ε-NbN (P63/mmc), (10-10) surface; DFT (r2SCAN); work function 3.42 eV [experimental value: NbN (phase not stated): work function = 3.92 eV]
MAB phase Mn2AlB2 (Cmmm), (111) surface; DFT (r2SCAN); surface energy 2.07 J/m2
copper manganese hafnium sulfide Cu$_2$MnHfS$_4$ (R-3m, #166); r2SCAN+rVV10 (remark: the magnetic order is undecided); magnetic moment 0.60 μB/atom
gallium molybdenum oxide GaMo$_2$O$_6$ (P4$_2$/mnm, #136), double counting: following, bands: r2scan, kelvin: 600; r2SCAN+DMFT at 600 K, paramagnetic; paramagnet's gap by DMFT 0.0 eV; mass enhancement by DMFT 1.28; electronic heat capacity coefficient γ by DMFT, per formula unit 9.6 mJ/(mol K²); paramagnet's largest lasting local moment along one axis by DMFT 0.21 μB; largest instantaneous local moment along one axis by DMFT 1.57 μB